optB88-vdW run on rhombohedral ordered Cd0.75Hg0.25Te in R3m, #160 finished: calculated energy separation between the highest filled and lowest empty states = 0.000 eV
PBE run on As2Se2S, two-dimensional crystal finished: electron affinity = 3.73 eV
PBEsol run on tetragonal Zr3Ag intermetallic in P4/mmm, #123, substitutional Pd on the Ag site, under -1% of biaxial strain in the (001) plane, 1 in 8 finished: average DOS within approximately ±0.4 eV of the Fermi level = 1.240 states/eV per atom
PBEsol run on In5AlN6 in Cm, Sn substituting for In (site 4 of 5), 1 in 15 finished: a-axis length = 12.78 Å, cell parameter along the b axis = 3.458 Å, lattice parameter c = 8.228 Å, mean distance between the dopant and its 4 nearest neighbours = 2.102 Å, relative variation of the volume per atom = 0.442 %
PET-MAD-S 1.6 (machine-learned potential) run on Sb2As2P3I3, sheet finished: formation enthalpy = -0.01 eV atom⁻¹
PBE+D3 run on orthorhombic ordered Mg0.5Cd0.5Te0.5Se0.5 in I2_12_12_1, #24 finished: calculated electronic band gap = 1.16 eV
PBE run on θ-Al2Cu (101) in I4/mcm, #140, 9.5 Å film finished: average nearest-neighbor distance ⟨d_NN⟩ = 2.517 Å, slab thickness between the outermost nuclei = 8.226 Å, separation of the closest pair of atoms = 2.455 Å
SevenNet-l3i5 (machine-learned potential) run on trigonal Ti2HfCN2 in P-3m1, #164 finished: Hill shear modulus = 142.6 GPa, polycrystalline Young's modulus (Hill) = 354.8 GPa, elastic stiffness constant C11 = 412.8 GPa, elastic stiffness constant C12 = 143.2 GPa, elastic stiffness constant C13 = 139.3 GPa, elastic stiffness constant C33 = 407.6 GPa
PBE+D3(BJ) run on orthorhombic tungsten molybdenum rhenium sulfide (WMo2ReS8) in Imm2, #44 finished: a-axis length = 3.140 Å, cell parameter along the b axis = 24.12 Å, lattice parameter c = 5.450 Å
PBEsol run on orthorhombic iron nickel boride (FeNiB) in Ima2, #46, (010)-oriented surface, 5.0 Å film finished: WF = 4.10 eV
TPSS run on rhombohedral Mg6As2PBr3 in R32, #155 finished: conduction-band effective mass = 0.23 m₀
r2SCAN run on trigonal copper indium oxide (CuInO2) in P3m1, #156 finished: formation enthalpy = -0.99 eV atom⁻¹